[r2SCAN+rVV10//rev-vdW-DF2] the reaction Rh(acac)2* + O* → Rh(acac)* + CH3C(O)2CHC(CH3)O* on Rh(211), acac: acetylacetonate (remark: the same calculation in rev-vdW-DF2 missed its lab check; DFT didn't follow the whole path; the slab's lower magnetic state isn't used; further bonds break past the saddle): activation energy relative to the separately adsorbed reactants = 1.96 eV
[rev-vdW-DF2] CH3C(C)C(C)CH2* + O* → CH2C(C)C(C)CH2* + OH* step on the (0001) surface of Ru (remark: this method missed its lab check): activation energy relative to the separately adsorbed reactants = 1.62 eV
[r2SCAN+rVV10//rev-vdW-DF2] MoF6* + Al* → MoF5* + AlF* step on the (111) surface of Mo (remark: the same calculation in rev-vdW-DF2 missed its lab check; further bonds break past the saddle): activation energy relative to the separately adsorbed reactants = 0.86 eV